Simulation summary

At the ωB97M-V without VV10//ωB97X-D3(BJ) level, gaseous HfCl3(NSi2H6) (name: trichloro(disilylamido)hafnium) shows a dipole moment of 2.47 D.
At the scalar-relativistic r²SCAN level, a free pair of neutral cesium and rhenium atoms (lowest electronic state found, positive if the Re end is positive) shows a dipole moment μ at an interatomic distance of 0.9 Å of -5.35 D, a dipole moment μ at an interatomic distance of 1 Å of -4.07 D, a dipole moment μ at an interatomic distance of 1.1 Å of -2.61 D, a dipole moment μ at an interatomic distance of 1.2 Å of -1.59 D, a dipole moment μ at an interatomic distance of 1.3 Å of -0.78 D and a dipole moment μ at an interatomic distance of 1.4 Å of -0.75 D.
At the PBE0-D3(BJ) level, gaseous LaCl3(NCMe) (NCMe: acetonitrile) shows a dipole moment of 10.41 D, a HOMO level of -8.18 eV, a theoretical HOMO–LUMO gap of 6.47 eV, a zero-point energy (ZPE) of 128.6 kJ/mol, a S°(298 K) of 477 J/(mol K) and a strongest IR band position (harmonic) of 311 cm-1.
At the PBE0-D3(BJ) level, gaseous La(Me-amd)3 (Me-amd: N,N'-dimethylacetamidinato) shows a dipole moment of 0.05 D, a HOMO level of -5.23 eV, a theoretical HOMO–LUMO gap of 4.87 eV, a zero-point energy (ZPE) of 1024.2 kJ/mol, a S°(298 K) of 794 J/(mol K) and a strongest IR band position (harmonic) of 1600 cm-1.
According to PBE0-D3(BJ), gaseous SeMe(iPr) has a dipole moment of 1.58 D, a HOMO level of -5.96 eV, a theoretical HOMO–LUMO gap of 5.75 eV, a zero-point energy (ZPE) of 344.6 kJ/mol, a S°(298 K) of 365 J/(mol K) and a strongest IR band position (harmonic) of 3038 cm-1.
At the PBE0-D3(BJ) level, gaseous [Mg(SH)2]2 shows a dipole moment of 1.26 D, a HOMO level of -7.00 eV, a theoretical HOMO–LUMO gap of 5.39 eV, a zero-point energy (ZPE) of 98.8 kJ/mol, a S°(298 K) of 462 J/(mol K) and a strongest IR band position (harmonic) of 512 cm-1.
According to PBE0-D3(BJ), gaseous Li(nacnac) (nacnac: N,N'-dimethyl-2,4-pentanediiminato) has a dipole moment of 2.30 D, a HOMO level of -4.76 eV, a theoretical HOMO–LUMO gap of 4.32 eV, a zero-point energy (ZPE) of 509.9 kJ/mol, a S°(298 K) of 424 J/(mol K) and a strongest IR band position (harmonic) of 1542 cm-1.
At the ωB97X-D3(BJ) level, gaseous Si(CH3)3(OSiH2OSiH2OH) shows a dipole moment of 2.82 D.
According to PBE0-D3(BJ), gaseous Ga(nPr)Cl2 has a dipole moment of 3.33 D, a HOMO level of -8.38 eV, a theoretical HOMO–LUMO gap of 7.24 eV, a zero-point energy (ZPE) of 252.6 kJ/mol, a S°(298 K) of 406 J/(mol K) and a strongest IR band position (harmonic) of 426 cm-1.
At the ωB97X-D3(BJ) level, gaseous Mo(C2H5)I(CO)5 (remark: a species has a lower, rearranged form) shows a dipole moment of 3.27 D.
According to scalar-relativistic r²SCAN, a free pair of neutral calcium and cadmium atoms (lowest electronic state found, positive if the Cd end is positive) has a dipole moment μ at an interatomic distance of 0.25 Å of 1.41 D, a dipole moment μ at an interatomic distance of 0.3 Å of -2.47 D, a dipole moment μ at an interatomic distance of 0.35 Å of -3.18 D, a dipole moment μ at an interatomic distance of 0.4 Å of -4.53 D, a dipole moment μ at an interatomic distance of 0.45 Å of -4.50 D and a dipole moment μ at an interatomic distance of 0.5 Å of -3.49 D.
According to PBE0-D3(BJ), gaseous [MoCp(CO)3]2 has a dipole moment of 0.00 D, a HOMO level of -6.28 eV, a theoretical HOMO–LUMO gap of 3.87 eV, a zero-point energy (ZPE) of 585.3 kJ/mol, a S°(298 K) of 659 J/(mol K) and a strongest IR band position (harmonic) of 2065 cm-1.
According to PBE0-D3(BJ), gaseous BiMe2(SMe) has a dipole moment of 2.19 D, a HOMO level of -6.34 eV, a theoretical HOMO–LUMO gap of 5.59 eV, a zero-point energy (ZPE) of 290.1 kJ/mol, a S°(298 K) of 415 J/(mol K) and a strongest IR band position (harmonic) of 3061 cm-1.
According to scalar-relativistic r²SCAN, a free pair of neutral calcium and lanthanum atoms (lowest electronic state found, positive if the La end is positive) has a dipole moment μ at an interatomic distance of 0.25 Å of -0.60 D, a dipole moment μ at an interatomic distance of 0.3 Å of 0.85 D, a dipole moment μ at an interatomic distance of 0.35 Å of -0.49 D, a dipole moment μ at an interatomic distance of 0.4 Å of -1.54 D, a dipole moment μ at an interatomic distance of 0.45 Å of -1.42 D and a dipole moment μ at an interatomic distance of 0.5 Å of 0.43 D.
According to PBE0-D3(BJ), gaseous [Ca(Me-amd)2]2 (Me-amd: N,N'-dimethylacetamidinato) has a dipole moment of 0.01 D, a HOMO level of -5.02 eV, a theoretical HOMO–LUMO gap of 4.60 eV, a zero-point energy (ZPE) of 1374.1 kJ/mol, a S°(298 K) of 949 J/(mol K) and a strongest IR band position (harmonic) of 1597 cm-1.
At the scalar-relativistic r²SCAN level, a free pair of neutral scandium and bromine atoms (lowest electronic state found, positive if the Br end is positive) shows a dipole moment μ at an interatomic distance of 0.25 Å of 2.80 D, a dipole moment μ at an interatomic distance of 0.3 Å of 1.76 D, a dipole moment μ at an interatomic distance of 0.35 Å of 0.97 D, a dipole moment μ at an interatomic distance of 0.4 Å of 0.12 D, a dipole moment μ at an interatomic distance of 0.45 Å of -3.11 D and a dipole moment μ at an interatomic distance of 0.5 Å of -3.15 D.
According to PBE0-D3(BJ), gaseous [CdH2]2 has a dipole moment of 0.00 D, a HOMO level of -7.70 eV, a theoretical HOMO–LUMO gap of 6.03 eV, a zero-point energy (ZPE) of 61.9 kJ/mol, a S°(298 K) of 320 J/(mol K) and a strongest IR band position (harmonic) of 563 cm-1.
According to rev-vdW-DF2, gaseous Ca(tmeda)(C2H12B2N)2 (C2H12B2N has SMILES [BH3-][N+]([BH3-])(C)C) (from the crystal with space group P21/c, 4 formula units per primitive cell) has a dipole moment of 5.48 D, an average Ca–N bond length of 2.619 Å and an average Ca–B bond length of 2.750 Å.
At the scalar-relativistic r²SCAN level, an isolated pair of neutral Si and Sc atoms (lowest electronic state found, positive if the Sc end is positive) shows a dipole moment μ at an interatomic distance of 1.6 Å of 1.46 D, a dipole moment μ at an interatomic distance of 1.8 Å of 3.68 D, a dipole moment μ at an interatomic distance of 2 Å of 5.00 D and a dipole moment μ at an interatomic distance of 2.2 Å of 3.55 D.
At the scalar-relativistic r²SCAN level, an isolated pair of neutral Mg and Ir atoms (lowest electronic state found, positive if the Ir end is positive) shows a dipole moment μ at an interatomic distance of 1.2 Å of 2.47 D, a dipole moment μ at an interatomic distance of 1.3 Å of 0.15 D, a dipole moment μ at an interatomic distance of 1.4 Å of -2.01 D, a dipole moment μ at an interatomic distance of 1.5 Å of -2.48 D, a dipole moment μ at an interatomic distance of 1.6 Å of -1.95 D and a dipole moment μ at an interatomic distance of 1.8 Å of -2.82 D.
At the PBE0-D3(BJ) level, gaseous MoO2HCl shows a dipole moment of 1.52 D, a HOMO level of -9.89 eV, a theoretical HOMO–LUMO gap of 6.08 eV, a zero-point energy (ZPE) of 38.8 kJ/mol, a S°(298 K) of 315 J/(mol K) and a strongest IR band position (harmonic) of 1037 cm-1.
At the ωB97M-V without VV10//ωB97X-D3(BJ) level, gaseous BrF5 (name: bromine pentafluoride) shows a dipole moment of 1.49 D.
At the scalar-relativistic r²SCAN level, a free pair of neutral cobalt and palladium atoms (lowest electronic state found, positive if the Pd end is positive) shows a dipole moment μ at an interatomic distance of 0.3 Å of 0.37 D, a dipole moment μ at an interatomic distance of 0.35 Å of 2.46 D, a dipole moment μ at an interatomic distance of 0.4 Å of 2.67 D, a dipole moment μ at an interatomic distance of 0.45 Å of 3.08 D, a dipole moment μ at an interatomic distance of 0.5 Å of 5.37 D and a dipole moment μ at an interatomic distance of 0.6 Å of 0.42 D.
According to PBE0-D3(BJ), gaseous ZrF4(py) (py: pyridine) has a dipole moment of 7.34 D, a HOMO level of -8.64 eV, a theoretical HOMO–LUMO gap of 6.55 eV, a zero-point energy (ZPE) of 261.0 kJ/mol, a S°(298 K) of 458 J/(mol K) and a strongest IR band position (harmonic) of 640 cm-1.